formula  symmetry  functional  result
GaZn6Ca2  P-3m1  r²SCAN  electric field gradient asymmetry η at the gallium nucleus 0.00; size of the Ga NMR quadrupolar coupling C_Q 7.28 MHz; highest-frequency Ga NQR line 3.64 MHz
Mg2GeO4  Fd-3m  r²SCAN  electric field gradient asymmetry η at the oxygen nucleus 0.00; size of the O NMR quadrupolar coupling C_Q 6.99 MHz; highest-frequency O NQR line 2.10 MHz
BeAgPO4  I-4  r²SCAN  electric field gradient asymmetry η at the oxygen nucleus 0.40; size of the O NMR quadrupolar coupling C_Q 5.72 MHz; highest-frequency O NQR line 1.67 MHz
Rh3NiSr4O12  Im-3m  r2SCAN+U  electric field gradient asymmetry η at the rhodium nucleus 0.00
Cu3CrS4  P-43m  r²SCAN  electric field gradient asymmetry η at the sulfur nucleus 0.00; size of the S NMR quadrupolar coupling C_Q 0.542 MHz; highest-frequency S NQR line 0.271 MHz
LaTiPt2Cu  I-4m2  r²SCAN  electric field gradient asymmetry η at the copper nucleus 0.00; size of the Cu NMR quadrupolar coupling C_Q 13.7 MHz; highest-frequency Cu NQR line 6.87 MHz
Li6GeO4Br2  F-43m  r²SCAN  electric field gradient asymmetry η at the oxygen nucleus 0.00; size of the O NMR quadrupolar coupling C_Q 5.86 MHz; highest-frequency O NQR line 1.76 MHz
Co2MgS4  Fd-3m  r²SCAN  electric field gradient asymmetry η at the sulfur nucleus 0.00; size of the S NMR quadrupolar coupling C_Q 4.29 MHz; highest-frequency S NQR line 2.14 MHz
NiRa2Cl6  Fm-3m  r2SCAN+U+rVV10  electric field gradient asymmetry η at the chlorine nucleus 0.00; size of the Cl NMR quadrupolar coupling C_Q 6.07 MHz; highest-frequency Cl NQR line 3.03 MHz
Sr4YTi3O12  Im-3m  r²SCAN  electric field gradient asymmetry η at the titanium nucleus 0.00; size of the Ti NMR quadrupolar coupling C_Q 55.0 MHz; highest-frequency Ti NQR line 11.8 MHz
Pd12YB4  Im-3  r²SCAN  electric field gradient asymmetry η at the boron nucleus 0.00; size of the B NMR quadrupolar coupling C_Q 0.097 MHz; highest-frequency B NQR line 0.049 MHz
ZrLiSe2  P-3m1  r²SCAN  electric field gradient asymmetry η at the selenium nucleus 0.00